MACE-MPA-0 (machine-learned potential) run on monoclinic NiPt₂RuSi₄ (Pm) (remark: without LO-TO splitting) finished: highest zone-center phonon frequency = 404 cm⁻¹
PET-OMat-S (machine-learned potential) run on monoclinic Ag₂SmZn (C2/c) (remark: without LO-TO splitting) finished: highest zone-center phonon frequency = 188 cm⁻¹
Stillinger-Weber (force field) run on tetragonal Hg₃SeTe₂ (I-4m2), at 6 GPa (remark: without LO-TO splitting) finished: highest zone-center phonon frequency = 226 cm⁻¹
r2SCAN+D3(BJ) run on monoclinic C₆H₂F₄O₂ (P2₁/c), +3% biaxial strain in the (010) plane, other dimensions held (remark: without LO-TO splitting) finished: highest zone-center phonon frequency = 3528 cm⁻¹
MACE-MPA-0 (machine-learned potential) run on hexagonal GeMoRu (P-6m2) (remark: without LO-TO splitting) finished: highest zone-center phonon frequency = 247 cm⁻¹
PET-OMat-S+D3(BJ) (machine-learned potential) run on rhombohedral MgS₆SeZn₆ (R3m) (remark: without LO-TO splitting) finished: highest zone-center phonon frequency = 400 cm⁻¹
MACE-MPA-0 (machine-learned potential) run on orthorhombic O₉P₂Pt₄ (Pnma) (remark: without LO-TO splitting) finished: highest zone-center phonon frequency = 1078 cm⁻¹
rigid-ion Morse (force field) run on rhombohedral Cr₂NiO₆Ti (R3) (remark: without LO-TO splitting) finished: highest zone-center phonon frequency = 826 cm⁻¹